First-principles data

| Formula | Symmetry | Method | Remark | Magnetic moment per atom [μ_B/atom] |
|---|---|---|---|---|
| BaC2 | Cmce | r2SCAN | - | 0.00 |
| V2Co3Sn2 | I4/mmm, No. 139 | r2SCAN | the magnetic order is undecided | 0.01 |
| La2TiVO6 | P2_1/c, No. 14 | r2SCAN+U | - | 0.00 |
| ordered NiSb0.5As0.5 | P-6m2, No. 187 | r2SCAN | - | 0.00 |
| In2Pb2Bi2Te | R-3m, No. 166 | r2SCAN | - | 0.00 |
| Li5SrMgBi3 | R3m, No. 160 | HSE06+D3 | - | 0.00 |
| Zr3SeS5 | P31m | r2SCAN+rVV10 | - | 0.00 |
| CdZn3Ni4Pd2Pt2O16 | C2, No. 5 | r2SCAN+U | - | 0.00 |
| CuFeO(PO4) | Pnma, No. 62 | r2SCAN+U | - | 0.00 |
| cubic SnP | - | PBEsol | - | 0.00 |
| BaMgCdAs2 | Cmme, No. 67 | HSE06+D3 | - | 0.00 |
| CaBi2O4 | C2/m, No. 12 | r2SCAN | - | 0.00 |